{"formula": "SnSi3CGe3", "sg": "Pm", "case": "under biaxial strain of +3% in the (001) plane", "xc": "DFT (PBEsol)", "density of states within about 0.2 eV of the Fermi level [states/eV per atom]": 0.163, "energy relative to the unstrained cell [meV/atom]": 16.12, "mean in-plane stress, positive in tension [GPa]": 4.267}
{"formula": "La2Mn2O7", "sg": "Fd-3m", "case": "in the Y2Mn2O7 lattice", "xc": "HSE03", "calculated band gap [eV]": 2.6}
{"formula": "51R-silicon carbide", "case": "under biaxial strain of +1% in the (0001) plane", "measured": "unstrained SiC (51R(1), R3m): a = 3.073 Å; unstrained SiC (51R, R3m): density = 3.218 g/cm³ (300 K)", "xc": "DFT (PBEsol)", "lattice constant a [Å]": 3.109, "lattice constant c [Å]": 128.1, "density [g/cm³]": 3.166, "mean distance to the nearest neighbour [Å]": 1.892, "shortest distance from Si to its first shell of neighbours [Å]": 1.890, "longest distance from Si to its first shell of neighbours [Å]": 1.901}
{"formula": "FeNiGe", "sg": "P6_3/mmc", "case": "under biaxial strain of +0.8% in the (11-20) plane", "xc": "LDA (VWN)", "net moment [μB/atom]": 0.7}
{"formula": "Ge5STe4", "sg": "I4/mmm", "xc": "DFT (PBE)", "density [g/cm³]": 5.794, "mean distance to the nearest neighbour [Å]": 2.849, "lattice constant a [Å]": 4.192, "lattice constant c [Å]": 29.54, "mean distance from the Ge site to its 6 nearest neighbours [Å]": 2.964}
{"formula": "HfRu2MoO8", "sg": "P2/m", "xc": "SevenNet-l3i5 (machine-learned potential)", "lowest optical phonon at the zone centre (negative if imaginary) [cm⁻¹]": 78.40}
{"formula": "lanthanum dititanate", "sg": "Cmc2_1", "measured": "La2Ti2O7 (P21): optical gap = 4.0 eV", "xc": "DFT (PBE)", "calculated band gap [eV]": 3.0}
{"formula": "orthorhombic zinc tin nitride", "sg": "Pna2_1", "xc": "DFT (r2SCAN)", "volume [Å³/atom]": 14}